Calculations on a (311) slab of FrRbKAs (F-43m) with DFT (r2SCAN) (remark: may be polar) yield a surface energy σ of 0.2 J m-2.
With DFT (r2SCAN), we obtain for L12-ordered Mn<sub>3</sub>Ir an average volume per atom of 14 Å³/atom.
Calculations on Rb<sub>7</sub>K<sub>2</sub>Pt<sub>2</sub>C<sub>4</sub>I<sub>5</sub> (C2/m) (light: sun, lifetime: 1, gap: HSE06, bands: semilocal) with AMSET (on r2SCAN's bands) yield a μ<sub>e</sub> in the photovoltaic cell of 13.2 cm² V⁻¹ s⁻¹ and a μ<sub>h</sub> in the photovoltaic cell of 10.5 cm² V⁻¹ s⁻¹.
Calculations on CdSn<sub>2</sub>As<sub>2</sub> (P4/mmm) with r2SCAN+rVV10 yield a crystallographic density D<sub>x</sub> of 6.68 g/cc, a decomposition energy ΔE<sub>d</sub> (compound minus competing phases) of 284 meV atom⁻¹, a cohesive energy of the solid of 2.74 eV per atom and a total DOS at the Fermi energy of 0.33 per eV per atom.
With DFT (PBEsol), we obtain for Lu<sub>2</sub>Fe<sub>3</sub>Ru (P6<sub>3</sub>/mmc) a magnetic moment of 0.0 μB per atom.
Calculations on CaAg2VO4 (P-1) with r2SCAN+U yield a crystallographic density D<sub>x</sub> of 4.66 g/cc and a decomposition energy ΔE<sub>d</sub> (compound minus competing phases) of 145 meV atom⁻¹.
Calculations on Ti5NiSb2 (I4/mcm) with DFT (PBEsol) yield an E<sub>form</sub> of -0.5 eV per atom.
With DFT (r2SCAN), we obtain for CuSc3O6 (Imma) an average volume per atom of 12 Å³/atom.
Calculations on CaThNb2O8 (C2) with DFT (r2SCAN) yield an E<sub>form</sub> of -3.4 eV per atom.
Calculations on CrAsO<sub>4</sub> (chromic arsenate) (I4<sub>1</sub>md) with r2SCAN+U yield a crystallographic density D<sub>x</sub> of 5.51 g/cc.
Calculations on Cs<sub>2</sub>BiCu<sub>3</sub>F<sub>11</sub> (Cm) with hybrid DFT (HSE06) yield a calculated smallest direct band-gap energy E<sub>g</sub>,dir of 4.42 eV, a crystallographic density D<sub>x</sub> of 4.77 g/cc and a decomposition energy ΔE<sub>d</sub> (compound minus competing phases) of 24 meV atom⁻¹.
With r2SCAN+rVV10, we obtain for Cu<sub>2</sub>AgP<sub>2</sub> (Cmcm) a calculated energy band gap of 0.0 eV.